First-principles data

Hf2 S1 Se1 Te2 (space group Pm) by rVV10 (remark: without LO-TO splitting) -> highest-frequency Γ mode without LO–TO splitting 262 1/cm
B4 Ga1 P5 (space group R3m) by PET-OMat-S (machine-learned potential) -> GH 103.7 GPa, modulus of elasticity (Hill average) 244.3 GPa, c11 257.3 GPa, c12 40.13 GPa, c13 58.45 GPa, c33 318.2 GPa
Sr3CdS4 (space group Pm-3m) by mBEEF -> effective mass of electrons 0.12 mₑ
Ti-Mo compound TiMo2 (space group Cmme) by PET-OMat-S (machine-learned potential) (remark: without LO-TO splitting) -> highest-frequency Γ mode without LO–TO splitting 240 1/cm
Ag3 F1 S1 (space group R3) by r2SCAN -> atomic volume 19.3 Å^3/atom
double perovskite strontium aluminum tantalate, +2.4% [001] uniaxial strain by BEEF-vdW -> atomic volume 12.3 Å^3/atom
F2 Lu2 O1 Se1 (space group R-3m), (11-20)-plane biaxial strain: -2% by HSE06 -> calculated minimum direct energy gap 3.910 eV
Al6 As3 N2 P1 (space group P3m1) by HSE06 (remark: doubtful: it includes the strain energy of another functional's geometry) -> enthalpy of formation -0.57 eV atom⁻¹